Crystal	Symmetry	System	Functional	Result
ScHfTi	P-6m2	-	r2SCAN meta-GGA	volume per atom 21 Å^3/atom
Mg2VO3	Immm	temperature: 300, grain: 20	r2SCAN+U	Γ_4ph/Γ_total of heat-carrying phonons at 300 K (r2SCAN+U, BTE) 6.5 %; phonon mean free path at 50% cumulative lattice thermal conductivity at 300 K (BTE, r2SCAN+U) 54.7 nm
MgGaAl2	P4/mmm	(111) face	r2SCAN+rVV10	vacuum work function 4.0 eV
TlInSeS	R3m	temperature: 300, bands: hse06, carriers: electrons, doping: 19	r2SCAN's bands fitted to HSE06's (with spin-orbit coupling)	electronic band gap used (HSE06 hybrid functional, spin-orbit effects included) 0.63 eV
Bi2O3F	Amm2	-	r2SCAN+rVV10	crystallographic density Dx 8.15 g/cm3; signed distance to the hull of all other phases (positive above) 172 meV atom⁻¹; atomisation energy per atom 3.84 eV/atom; electronic density of states at the Fermi level N(EF) 0.25 per eV per atom
BiSbCl6	Pmn21	-	r2SCAN meta-GGA	compression modulus 8 GPa
RaHg	Cmcm	-	r2SCAN meta-GGA	G-modulus 8 GPa; Young's modulus 20 GPa
GeNbCl5F3	P-1	-	HSE06 hybrid DFT	calculated energy gap 2.9 eV
MnFe2B4	Immm	transition: Néel	r2SCAN linear response	Weiss constant θ from linear-response Jij 497 K
MgBeSe2	P-4m2	-	G0W0 with spin-orbit coupling	calculated energy gap 4.5 eV
HfTa4As5	I41	(125) surface	r2SCAN+rVV10	γ_surf 2.1 J/m2
Ba4Pt9Au3	R-3m	(0001) surface	r2SCAN meta-GGA	γ_surf 0.8 J/m2
Al2GeSe	I-42d	-	HSE06 hybrid DFT	calculated Eg^dir 2.01 eV; crystallographic density Dx 3.59 g/cm3; signed distance to the hull of all other phases (positive above) 13 meV atom⁻¹
Ti7O13	P-1	-	r2SCAN+U	crystallographic density Dx 4.23 g/cm3; signed distance to the hull of all other phases (positive above) 3 meV atom⁻¹
Mg2Ti3O8	P-1	-	PBE0, of the electrons alone, at long wavelengths	birefringence magnitude 0.356; optical index n 2.046
ScTi4Si2N8	R-3m	-	r2SCAN meta-GGA	smallest eigenvalue of the plasma frequency tensor 0.11 eV; ωp,mid/ωp,max (principal values) 1; flat-surface solar absorptance 52 %; light transmittance τv of a layer of thickness 200 nm under daylight illumination 2 %; plasmonic FOM (−Re ε/Im ε) at 555 nm 0.00; reflectance R at λ = 555 nm 15 %